Simulation summary

[r2SCAN] LaGa2Al2 (I4/mmm): net magnetic moment μ = 0.00 μB/atom
[r2SCAN+U] Li4Mn5O12 (C2) (remark: the magnetic order is undecided): net magnetic moment μ = 0.71 μB/atom
[r2SCAN+U] Li5Co2F12 (C2) (remark: the magnetic order is undecided): net magnetic moment μ = 0.26 μB/atom
[r2SCAN] Ti2Ta5Ga3C4 (P63/mmc): net magnetic moment μ = 0.00 μB/atom
[r2SCAN] Ca2CoNi3 (P63/mmc): net magnetic moment μ = 0.37 μB/atom
[r2SCAN+U] Li2Ag3Ni2F10 (I4/mmm) (remark: the magnetic order is undecided): net magnetic moment μ = 0.06 μB/atom
[r2SCAN+rVV10] K3O(N3) (P21/c): net magnetic moment μ = 0.00 μB/atom
[r2SCAN] Sr2Ir3Cu7 (P6/mmm) (remark: the magnetic order is undecided): net magnetic moment μ = 0.00 μB/atom
[r2SCAN] LiLaO2 (P4/nmm): net magnetic moment μ = 0.00 μB/atom
[r2SCAN+rVV10] AgReS4 (I222): net magnetic moment μ = 0.00 μB/atom
[r2SCAN+rVV10] CsSbClF3 (I-42m): net magnetic moment μ = 0.00 μB/atom
[r2SCAN] TiNb2O3 (P4/mmm): net magnetic moment μ = 0.00 μB/atom